Crystal; Case; Functional; Remark; Calculated mean energy of the minority-spin Zn p level in the gap relative to the VBM [eV]; Calculated bottom of the minority-spin zinc p level in the gap above the valence band edge [eV]; Calculated upper edge of the minority-spin Zn p in-gap level relative to the VBM [eV]; Occupation of the minority-spin Zn p level in the band gap [%]; Zn-projected weight of the minority-spin Zn p level within the bandgap [%]
4H-SiC (P63mc) with Zn on 2.78% of the C sites (1.3×10²¹ cm⁻³); periodic array of neutral dopants, site beside 4 Si (hexagonal), at the undoped r2SCAN lattice, site symmetry 3m, no spin-orbit coupling; HSE06 on r2SCAN geometries; "not checked against measurements; another form is close in energy, and other methods may prefer it"; 1.51; 1.44; 1.53; 100; 28